Simulation summary

With HSEsol, we obtain for BrCl₁₀Cs₄ISb₂ (space group Cmmm) a computed band gap in the presence of spin-orbit coupling of 0.42 eV, a ρ of 3.70 g/cm3 and a decomposition energy ΔEd (compound minus competing phases) of 16 meV atom⁻¹. With hybrid DFT (HSE06), we obtain for As₂Ba₂Mn₂Te₃Zn₂ (space group I-4m2) a computed band gap in the presence of spin-orbit coupling of 1.26 eV and a ρ of 5.59 g/cm3. With hybrid DFT (HSE06), we obtain for Cd₄ClH₈K₂MnO₁₆ (space group P-1) a computed band gap in the presence of spin-orbit coupling of 1.63 eV. With hybrid DFT (HSE06), we obtain for CdH₆O₁₂Pb₃Zn₂ (space group Pnc2) a computed band gap in the presence of spin-orbit coupling of 1.60 eV. With PBE0, we obtain for Sr5Ca2Hf7(BO3)14 (space group R-3) a computed band gap in the presence of spin-orbit coupling of 7.82 eV, a ρ of 5.15 g/cm3 and a decomposition energy ΔEd (compound minus competing phases) of 1 meV atom⁻¹. With hybrid DFT (HSE06), we obtain for GaIn₇P₈ (space group F-43m) a computed band gap in the presence of spin-orbit coupling of 1.37 eV.